Simulation summary

When BiBO3 (space group R-3c) is calculated with HSE06 hybrid DFT, the calculated minimum direct band gap is 4.46 eV.

When K2Na4Hg2O5 (space group I4/mmm) (metal: Na) is calculated with r2SCAN meta-GGA, the reduction potential vs. Na is 1.06 V, the Na capacity of the first reduction step is 95 mAh/g, the Vox vs. Na is 1.68 V and the Qox (first step, Na extraction) is 41 mAh/g.

When AlAsO3 (aluminum arsenite) (space group R-3, #148) is calculated with r²SCAN+rVV10, the E_exfol is 15.6 meV Å⁻².

When Tl3AsTeS2 (space group P212121) is calculated with HSE06+D3, the volume per atom is 27.7 Å³/atom.